[r2SCAN+rVV10] cubic BaO (100) grown on tetragonal SnO (001): W_sep = 0.305 J m-2, shortest interfacial contact distance = 4.05 Å, interfacial dipole energy = -0.902 eV
[r2SCAN+rVV10] Fm-3m Pt(100) on Fm-3m Co2FeAl(100), fit 2: W_sep = 6.18 J m-2, shortest interfacial contact distance = 2.53 Å, contact potential difference Φ(Pt) − Φ(Co2FeAl) = 1.75 eV
[r2SCAN+rVV10 with HSE06 band edges] film of Re (0001) on rutile-type TiO2 (101): φBn = 0.597 eV
[r2SCAN+rVV10 with HSE06 band edges] orthorhombic CaTiO3 (001) contacted by cubic Co2MnSi (110) (remark: this method failed a lab check: a barrier's change between two metals on one substrate): φBn = 0.331 eV, φBp = 3.60 eV